DFT results

Calculations on TiSiC2 (space group P63mc) with SevenNet-l3i5 (machine-learned potential) yield a bulk elastic modulus of 165 GPa.